{"compound": "aqueous cleavage of the Si-As bond of SiF3-AsH2 (a cluster model of arsenic-doped silicon) by water", "system": "3 further explicit waters, in pure water, associative path", "method": "ωB97M-V/C-PCM//B3LYP-D4", "remark": "this method missed its lab check", "overall free-energy barrier ΔG‡ (25 °C, largest climb from the reactants or any earlier minimum) [kJ/mol]": 57.8, "log₁₀(k_TST/s⁻¹) per bond (pure H₂O, 25 °C)": 2.7}
{"compound": "the aqueous cleavage of the Si-H bond of SiH(SiH3)(OH)-H (a cluster model of silicon) by F⁻", "system": "3 further explicit waters, etchant at 1 mol/L, associative path", "method": "ωB97M-V/C-PCM//B3LYP-D4", "remark": "this method missed its lab check", "overall free-energy barrier ΔG‡ (25 °C, largest climb from the reactants or any earlier minimum) [kJ/mol]": 75.7, "log₁₀(k_TST/s⁻¹) per bond (25 °C, [etchant] = 1 M)": -0.5}
{"compound": "Si-Si bond oxidation of SiH3-SiH3 (silicon cluster model) by H2O2 in aqueous solution", "system": "6 further explicit waters, etchant at 1 mol/L, multistep oxidation", "method": "ωB97M-V/SMD//B3LYP-D4", "remark": "this method missed its lab check", "overall free-energy barrier ΔG‡ (25 °C, largest climb from the reactants or any earlier minimum) [kJ/mol]": 129.3, "log₁₀(k_TST/s⁻¹) per bond (25 °C, [etchant] = 1 M)": -9.9, "log10 of the bimolecular Eyring rate constant per bond (L mol⁻¹ s⁻¹, 25 °C, dilute limit)": -9.9}
{"compound": "Si–O bond cleavage in SiF3-OSi(OH)3 (a cluster model of SiO2) by HF in aqueous solution", "system": "6 further explicit waters, etchant at 1 mol/L, associative path", "method": "r²SCAN-D4/SMD//B3LYP-D4", "remark": "this method missed its lab check", "overall free-energy barrier ΔG‡ (25 °C, largest climb from the reactants or any earlier minimum) [kJ/mol]": 28.4, "log₁₀(k_TST/s⁻¹) per bond (25 °C, [etchant] = 1 M)": 7.8}
{"compound": "the aqueous cleavage of the Si-Ge bond of Si(GeH3)(OH)2-GeH3 (a cluster model of SiGe) by water", "system": "4 further explicit waters, in pure water, associative path", "method": "LC-ωPBE-D3(BJ)/SMD//B3LYP-D4", "remark": "this method missed its lab check; ωB97M-V's barriers for Ge and SiGe are far above those from measured etch rates", "overall free-energy barrier ΔG‡ (25 °C, largest climb from the reactants or any earlier minimum) [kJ/mol]": 85.5, "log₁₀(k_TST/s⁻¹) per bond (pure H₂O, 25 °C)": -2.2}
{"compound": "aqueous-phase oxidation of SiH2(OH)-GeH3 at its Si-Ge bond by a peracetic acid/HF mixture (SiGe cluster model)", "system": "3 further explicit waters, etchant at 1 mol/L, its parts already together, a second alternative to the lowest path found, multistep oxidation", "method": "r²SCAN-D4/SMD//B3LYP-D4", "remark": "this method missed its lab check; ωB97M-V's barriers for Ge and SiGe are far above those from measured etch rates", "overall free-energy barrier ΔG‡ (25 °C, largest climb from the reactants or any earlier minimum) [kJ/mol]": 53.4}
{"compound": "the aqueous cleavage of the Si-Ge bond of SiH2(GeH3)-GeH3 (a cluster model of SiGe) by HF2⁻", "system": "6 further explicit waters, etchant at 1 mol/L, associative path", "method": "ωB97M-V/C-PCM//B3LYP-D4", "remark": "this method missed its lab check; rough, as its top isn't a saddle; ωB97M-V's barriers for Ge and SiGe are far above those from measured etch rates", "overall free-energy barrier ΔG‡ (25 °C, largest climb from the reactants or any earlier minimum) [kJ/mol]": 92.0, "log₁₀(k_TST/s⁻¹) per bond (25 °C, [etchant] = 1 M)": -3.3}
{"compound": "cleavage of the Al–O bond by H2O2 (O–O bond retained) in water for the AlF2(H2O)-OAl(OH)2(H2O) cluster model of Al2O3", "system": "3 further explicit waters, etchant at 1 mol/L, a path on which the metal first binds the new group", "method": "LC-ωPBE-D3(BJ)/SMD//B3LYP-D4", "remark": "this method missed its lab check; the metal has fewer neighbors than in many solids, so may react far more easily than its film; the metal may hold too few waters; ωB97M-V's barriers on metals are below measured ones; forms with a further bridge, which can be much lower, were left out", "overall free-energy barrier ΔG‡ (25 °C, largest climb from the reactants or any earlier minimum) [kJ/mol]": 62.5, "log₁₀(k_TST/s⁻¹) per bond (25 °C, [etchant] = 1 M)": 1.8}
{"compound": "the aqueous cleavage of the Si-N bond of SiF3-NHCH3 (a cluster model of SiCN) by HF2⁻", "system": "3 further explicit waters, etchant at 1 mol/L, associative path", "method": "PBE0-D3(BJ)/SMD//B3LYP-D4", "remark": "this method missed its lab check; ωB97M-V's Si-N barriers are far below those from measured etch rates", "overall free-energy barrier ΔG‡ (25 °C, largest climb from the reactants or any earlier minimum) [kJ/mol]": 59.7, "log₁₀(k_TST/s⁻¹) per bond (25 °C, [etchant] = 1 M)": 2.3}
{"compound": "aqueous oxidation of the Si-H bond of Si(CH3)3-H (a cluster model of hydrogen-rich SiC or SiCO) by HO2⁻", "system": "3 further explicit waters, etchant at 1 mol/L, an alternative to the lowest path found, one-step oxidation", "method": "PBE0-D3(BJ)/SMD//B3LYP-D4", "remark": "this method missed its lab check", "overall free-energy barrier ΔG‡ (25 °C, largest climb from the reactants or any earlier minimum) [kJ/mol]": 103.4}
{"compound": "O–O-preserving pathway for Sn–N cleavage by H2O2(aq) in a Sn(OH)3-NHSn(OH)3 cluster representing the oxidized surface of tin nitride", "system": "3 further explicit waters, etchant at 1 mol/L, an alternative to the lowest path found, a path on which the metal first binds the new group", "method": "LC-ωPBE-D3(BJ)/SMD//B3LYP-D4", "remark": "this method missed its lab check; rough, as a constrained structure stands in for a saddle; the metal has fewer neighbors than in many solids, so may react far more easily than its film; the metal may hold too few waters; ωB97M-V's barriers on metals are below measured ones; forms with a further bridge, which can be much lower, were left out", "overall free-energy barrier ΔG‡ (25 °C, largest climb from the reactants or any earlier minimum) [kJ/mol]": 69.5}
{"compound": "hydrolysis of the Si–O bond in the SiO2 cluster model Si(OH)F2-OSiH3 by H2O in aqueous solution", "system": "2 further explicit waters, in pure water, associative path", "method": "ωB97M-V/C-PCM//B3LYP-D4", "remark": "this method missed its lab check", "overall free-energy barrier ΔG‡ (25 °C, largest climb from the reactants or any earlier minimum) [kJ/mol]": 55.4, "log₁₀(k_TST/s⁻¹) per bond (pure H₂O, 25 °C)": 3.1}
{"compound": "the aqueous oxidation of the Si-Si bond of SiH3-SiH3 (a cluster model of silicon) by HO2⁻", "system": "4 further explicit waters, etchant at 1 mol/L, an alternative to the lowest path found, multistep oxidation", "method": "DLPNO-CCSD(T)/CBS//B3LYP-D4 plus ωB97M-V/SMD solvation", "remark": "this method missed its lab check", "overall free-energy barrier ΔG‡ (25 °C, largest climb from the reactants or any earlier minimum) [kJ/mol]": 49.8}
{"compound": "Al–N bond cleavage in Al(OH)F(H2O)-NHAl(OH)2(H2O) (a cluster model of AlN) by HF in aqueous solution", "system": "3 further explicit waters, etchant at 1 mol/L, a path on which the metal first binds the new group", "method": "r²SCAN-D4/SMD//B3LYP-D4", "remark": "this method missed its lab check; the metal has fewer neighbors than in many solids, so may react far more easily than its film; the metal may hold too few waters; ωB97M-V's barriers on metals are below measured ones; forms with a further bridge, which can be much lower, were left out", "overall free-energy barrier ΔG‡ (25 °C, largest climb from the reactants or any earlier minimum) [kJ/mol]": 50.2, "log₁₀(k_TST/s⁻¹) per bond (25 °C, [etchant] = 1 M)": 4.0}
{"compound": "the aqueous cleavage of the Ge-O bond of Ge(OGeH3)2(OH)-OGeH3 (a cluster model of GeO2) by HF with H3O⁺", "system": "3 further explicit waters, etchant at 1 mol/L, its parts already together, an alternative to the lowest path found, associative path", "method": "ωB97M-V/C-PCM//B3LYP-D4", "remark": "this method missed its lab check", "overall free-energy barrier ΔG‡ (25 °C, largest climb from the reactants or any earlier minimum) [kJ/mol]": 37.8}
{"compound": "wet chemical oxidation of the Si-Ge bond in SiGe (cluster model SiH2F-GeH3) by HO2⁻ in water", "system": "3 further explicit waters, etchant at 1 mol/L, an alternative to the lowest path found, multistep oxidation", "method": "ωB97M-V/SMD//B3LYP-D4", "remark": "this method missed its lab check; rough, as a constrained structure stands in for a saddle; ωB97M-V's barriers for Ge and SiGe are far above those from measured etch rates", "overall free-energy barrier ΔG‡ (25 °C, largest climb from the reactants or any earlier minimum) [kJ/mol]": 36.7}
{"compound": "Si-N bond breaking by H2O (aqueous, Si3N4 cluster model Si(OH)3-NHSiH3)", "system": "1 further explicit water, in pure water, associative path", "method": "LC-ωPBE-D3(BJ)/SMD//B3LYP-D4", "remark": "this method missed its lab check; ωB97M-V's Si-N barriers are far below those from measured etch rates", "overall free-energy barrier ΔG‡ (25 °C, largest climb from the reactants or any earlier minimum) [kJ/mol]": 95.8, "log₁₀(k_TST/s⁻¹) per bond (pure H₂O, 25 °C)": -4.0}
{"compound": "reaction Si(SiH3)2(OH)-SiH3 + OH⁻ (Si-Si cleavage, aqueous, Si cluster model)", "system": "no further explicit waters, etchant at 1 mol/L, associative path", "method": "r²SCAN-D4/SMD//B3LYP-D4", "remark": "this method missed its lab check; with so few waters the barrier may be far off", "overall free-energy barrier ΔG‡ (25 °C, largest climb from the reactants or any earlier minimum) [kJ/mol]": 65.8, "log₁₀(k_TST/s⁻¹) per bond (25 °C, [etchant] = 1 M)": 1.3}
{"compound": "Si-N bond cleavage in Si(NH2)(OH)2-NHSiH3 (silicon nitride cluster model) by HO2⁻ in water, O-O bond of HO2⁻ retained", "system": "3 further explicit waters, etchant at 1 mol/L, associative path", "method": "r²SCAN-D4/SMD//B3LYP-D4", "remark": "this method missed its lab check; a deeper minimum may come first, from which it would be higher; ωB97M-V's Si-N barriers are far below those from measured etch rates", "overall free-energy barrier ΔG‡ (25 °C, largest climb from the reactants or any earlier minimum) [kJ/mol]": 35.5, "log₁₀(k_TST/s⁻¹) per bond (25 °C, [etchant] = 1 M)": 6.6}
{"compound": "aqueous H2O2 oxidation, with HF participating, of the Ge–Si bond in a cluster mimicking SiGe (Ge(OH)3-SiH3)", "system": "3 further explicit waters, etchant at 1 mol/L, its parts already together, an alternative to the lowest path found, multistep oxidation", "method": "PBE0-D3(BJ)/SMD//B3LYP-D4", "remark": "this method missed its lab check; rough, as a constrained structure stands in for a saddle; ωB97M-V's barriers for Ge and SiGe are far above those from measured etch rates", "overall free-energy barrier ΔG‡ (25 °C, largest climb from the reactants or any earlier minimum) [kJ/mol]": 72.7}
{"compound": "the aqueous cleavage of the Si-H bond of Si(GeH3)3-H (a cluster model of SiGe) by HF2⁻ with NH4⁺", "system": "3 further explicit waters, etchant at 1 mol/L, its parts already together, associative path", "method": "PBE0-D3(BJ)/SMD//B3LYP-D4", "remark": "this method missed its lab check", "overall free-energy barrier ΔG‡ (25 °C, largest climb from the reactants or any earlier minimum) [kJ/mol]": 87.1, "log10 of the Eyring rate constant per bond (s⁻¹) at 25 °C and 1 M preassociated etchant": -2.5}
{"compound": "the aqueous cleavage of the Si-O bond of Si(OH)2F-OSiH3 (a cluster model of SiO2) by HF", "system": "4 further explicit waters, etchant at 1 mol/L, an alternative to the lowest path found, associative path", "method": "PBE0-D3(BJ)/SMD//B3LYP-D4", "remark": "this method missed its lab check", "overall free-energy barrier ΔG‡ (25 °C, largest climb from the reactants or any earlier minimum) [kJ/mol]": 48.9}
{"compound": "hydrolytic cleavage of the Si-O bond in aqueous Si(CH3)2F-OSiH3 (a cluster representing a low-k OSG dielectric)", "system": "3 further explicit waters, in pure water, an alternative to the lowest path found, associative path", "method": "DLPNO-CCSD(T)/CBS//B3LYP-D4 plus ωB97M-V/SMD solvation", "remark": "this method missed its lab check", "overall free-energy barrier ΔG‡ (25 °C, largest climb from the reactants or any earlier minimum) [kJ/mol]": 121.1}
{"compound": "hydrolysis of the Si–O bond in the SiO2 cluster model Si(OSiH3)F2-OSiH3 by H2O in aqueous solution", "system": "no further explicit waters, etchant at 1 mol/L, an alternative to the lowest path found, associative path", "method": "r²SCAN-D4/SMD//B3LYP-D4", "remark": "this method missed its lab check", "overall free-energy barrier ΔG‡ (25 °C, largest climb from the reactants or any earlier minimum) [kJ/mol]": 117.6}
{"compound": "Si–N bond cleavage by aqueous OH⁻ in the silicon nitride cluster model Si(NH2)2(OH)-NHSiH3", "system": "2 further explicit waters, etchant at 1 mol/L, an alternative to the lowest path found, associative path", "method": "ωB97M-V/SMD//B3LYP-D4", "remark": "this method missed its lab check; ωB97M-V's Si-N barriers are far below those from measured etch rates", "overall free-energy barrier ΔG‡ (25 °C, largest climb from the reactants or any earlier minimum) [kJ/mol]": 60.9}
{"compound": "the aqueous cleavage of the Ge-H bond of GeH2(SiH3)-H (a cluster model of SiGe) by NH2O⁻", "system": "3 further explicit waters, etchant at 1 mol/L, associative path", "method": "DLPNO-CCSD(T)/CBS//B3LYP-D4 plus ωB97M-V/SMD solvation", "remark": "this method missed its lab check; ωB97M-V's barriers for Ge and SiGe are far above those from measured etch rates", "overall free-energy barrier ΔG‡ (25 °C, largest climb from the reactants or any earlier minimum) [kJ/mol]": 137.0, "log₁₀(k_TST/s⁻¹) per bond (25 °C, [etchant] = 1 M)": -11.2}
{"compound": "splitting of Si(OSiH3)(CH3)2–OSiH3 (a cluster mimicking low-k organosilica) at the Si–O bond by H2F3⁻ under aqueous conditions", "system": "3 further explicit waters, etchant at 1 mol/L, an alternative to the lowest path found, associative path", "method": "ωB97M-V/C-PCM//B3LYP-D4", "remark": "this method missed its lab check", "overall free-energy barrier ΔG‡ (25 °C, largest climb from the reactants or any earlier minimum) [kJ/mol]": 82.9}
{"compound": "aqueous cleavage of the Si-P bond in Si(OH)3-PH2 (cluster model of phosphorus-doped silicon) by OH⁻", "system": "3 further explicit waters, etchant at 1 mol/L, associative path", "method": "DLPNO-CCSD(T)/CBS//B3LYP-D4 plus ωB97M-V/SMD solvation", "remark": "this method missed its lab check", "overall free-energy barrier ΔG‡ (25 °C, largest climb from the reactants or any earlier minimum) [kJ/mol]": 57.3, "log₁₀(k_TST/s⁻¹) per bond (25 °C, [etchant] = 1 M)": 2.8}
{"compound": "aqueous cleavage of the Ga-O bond of Ga(OH)2(H2O)-OZn(OH)(H2O)2 (a cluster model of an oxide of In, Ga, Zn or Sn, such as IGZO or ITO) by acid hydrolysis with H3O⁺", "system": "3 further explicit waters, etchant at 1 mol/L, hydrolysis", "method": "ωB97M-V/C-PCM//B3LYP-D4", "remark": "this method missed its lab check; the metal has fewer neighbors than in many solids, so may react far more easily than its film; the metal may hold too few waters; ωB97M-V's barriers on metals are below measured ones; forms with a further bridge, which can be much lower, were left out", "overall free-energy barrier ΔG‡ (25 °C, largest climb from the reactants or any earlier minimum) [kJ/mol]": 58.3, "log₁₀(k_TST/s⁻¹) per bond (25 °C, [etchant] = 1 M)": 2.6}
{"compound": "F⁻-mediated splitting of AlF2(H2O)-NHAl(OH)2(H2O) (AlN model cluster) at its Al–N bond under aqueous conditions", "system": "3 further explicit waters, etchant at 1 mol/L, a path on which the metal first binds the new group", "method": "r²SCAN-D4/SMD//B3LYP-D4", "remark": "this method missed its lab check; the metal has fewer neighbors than in many solids, so may react far more easily than its film; the metal may hold too few waters; ωB97M-V's barriers on metals are below measured ones; forms with a further bridge, which can be much lower, were left out", "overall free-energy barrier ΔG‡ (25 °C, largest climb from the reactants or any earlier minimum) [kJ/mol]": 47.8, "log₁₀(k_TST/s⁻¹) per bond (25 °C, [etchant] = 1 M)": 4.4}
{"compound": "scission of the Ge-F bond of Ge(OH)3-F by HF with H3O⁺ in water", "system": "3 further explicit waters, etchant at 1 mol/L, its parts already together, associative path", "method": "ωB97M-V/C-PCM//B3LYP-D4", "remark": "this method missed its lab check", "activation free energy at 25 °C (largest rise from the reactants or any earlier minimum, on or off the pathway) [kJ/mol]": 39.9, "log10 of the Eyring rate constant per bond (s⁻¹) at 25 °C and 1 M preassociated etchant": 5.8}
{"compound": "the aqueous cleavage of the Si-N bond of Si(OH)F2-NHSiH3 (a cluster model of silicon nitride) by HF with HCl", "system": "3 further explicit waters, etchant at 1 mol/L, its parts already together, an alternative to the lowest path found, associative path", "method": "r²SCAN-D4/SMD//B3LYP-D4", "remark": "this method missed its lab check; rough, as a constrained structure stands in for a saddle; ωB97M-V's Si-N barriers are far below those from measured etch rates", "overall free-energy barrier ΔG‡ (25 °C, largest climb from the reactants or any earlier minimum) [kJ/mol]": 58.2}